formula	theory	remark	refractive index at 633 nm
a-(ZnO)$_{0.674}$(ZrO$_{2}$)$_{0.29}$(Ga$_{2}$O$_{3}$)$_{0.036}$	r²SCAN with HSE06's shift	a learned potential made the glass	2.063
amorphous In66Al16Ga11Sn7 oxide	r²SCAN with HSE06's shift	a learned potential made the glass	2.026
amorphous Si57H26N17 at 2.455 g/cm³	r²SCAN with HSE06's shift	a learned potential made the glass; this method failed a lab check: refractive index	3.341
a-Si$_{23}$B$_{38}$N$_{39}$ (at.%, ρ = 2.473 g/cm³)	r²SCAN with HSE06's shift	a learned potential made the glass; this method failed a lab check: refractive index	2.808
a-(In$_{2}$O$_{3}$)$_{0.283}$(SnO$_{2}$)$_{0.551}$(Ga$_{2}$O$_{3}$)$_{0.167}$	r²SCAN with HSE06's shift	a learned potential made the glass	2.063
a-(SnO$_{2}$)$_{0.67}$(ZnO)$_{0.19}$(GeO$_{2}$)$_{0.14}$	r²SCAN with HSE06's shift	a learned potential made the glass	2.032
amorphous Al70Si14Hf9La7 oxide	r²SCAN with HSE06's shift	a learned potential made the glass	1.719
amorphous Zn72Ga28 oxide	r²SCAN with HSE06's shift	a learned potential made the glass	1.981